DFT results

DFT (r2SCAN) gives the orthorhombic SnCa₃H₂(130) surface [Cmcm] a specific surface energy of 0.78 J/m².
DFT (r2SCAN) predicts that the monoclinic Ag₂B₂TeS₃(201̄) surface [C2] (remark: perhaps lowered by a distortion) has a specific surface energy of 0.31 J/m².
DFT (r2SCAN) gives the orthorhombic Sn₄RhBa(130) surface [Cmcm] a specific surface energy of 0.52 J/m².
DFT (r2SCAN) predicts that the orthorhombic SnHfO₄(010) surface [Cmmm] has a specific surface energy of 1.40 J/m².
r²SCAN+rVV10 gives the orthorhombic ZrGeTe₄(041) surface [Cmc2₁] a specific surface energy of 0.27 J/m².
DFT (r2SCAN) gives the monoclinic Mg₄SiS₆(100) surface [Cc] a specific surface energy of 0.49 J/m².
r²SCAN+rVV10 predicts that the (001) surface of In2SnS [I-42d] has a specific surface energy of 0.60 J/m².
DFT (r2SCAN) gives the (010) surface of Ba2ZnO3 [C2/c] a specific surface energy of 0.63 J/m².
DFT (r2SCAN) predicts that the α-quartz SiO₂(011̄1) surface [P3₂21] has a specific surface energy of 1.26 J/m². When SiO2 (quartz, P3121) is measured, the mean surface energy is 0.78 J/m² (powder).
DFT (r2SCAN) predicts that the tetragonal ScGeO(001) surface [P4/nmm] has a specific surface energy of 1.06 J/m².
DFT (r2SCAN) gives the monoclinic ZrGd₂O₅(211̄) surface [P2₁/c] (remark: may be polar) a specific surface energy of 1.14 J/m².
DFT (r2SCAN) predicts that the orthorhombic Nb₂BiO₆F(110) surface [Imma] (remark: perhaps lowered by a distortion) has a specific surface energy of 0.57 J/m².
DFT (r2SCAN) gives the orthorhombic AlCo₆Fe₅(101) surface [Immm] a specific surface energy of 2.89 J/m².
DFT (r2SCAN) predicts that the cubic Ir₄TaMg₃(100) surface [Im3̄m] has a specific surface energy of 2.56 J/m².
DFT (r2SCAN) gives the trigonal ZrMgN₂(101̄2) surface [P3m1] a specific surface energy of 1.54 J/m².
DFT (r2SCAN) gives the tetragonal AlGaAg₂Te₄(110) surface [I4̄] (remark: perhaps lowered by a distortion) a specific surface energy of 0.47 J/m².